[PET-MAD-S 1.6 (machine-learned potential)] Nb2Pt (I4/mcm), biaxially strained by -1.6% in the (001) plane: total energy per atom referenced to zero strain = 9.421 meV/atom, direction-averaged in-plane stress σ_ip (positive for tension) = -5.267 GPa
[DFT-PBEsol] BaCu2TiO3Se (P1): CBM effective mass = 1.73 m0